{"compound": "B2 RhY", "space_group": "Pm-3m", "method": "PBEsol", "GH [GPa]": 37.29, "E_Hill [GPa]": 101.5, "c11 [GPa]": 165.2, "c12 [GPa]": 99.70, "c44 [GPa]": 40.65, "polycrystalline Poisson's ratio ν (Hill average)": 0.361}